Computed values

formula; case; functional; remark; thickness-extensional coupling factor squared, k_t² [%]
w-ZnO:Cd with Cd at 8.33% of cation sites; (0001) film, +2% epitaxial strain, one Zn44Cd4O48 SQS supercell; r2SCAN; not checked against measurements; 14.3
Na and In co-doped wurtzite ZnO (16.7% and 16.7% of cation sites, respectively); stress-free, Zn32Na8In8O48 SQS supercell, one configuration; HSE06; not checked against measurements; 12.5
wurtzite Zn0.67Mg0.33O with Si on 4.17% of the cation sites and compensating vacancies on 4.17% of the cation sites; stress-free, one quasi-random Zn28Mg16Si2O48 cell; HSE06; not checked against measurements; 11.9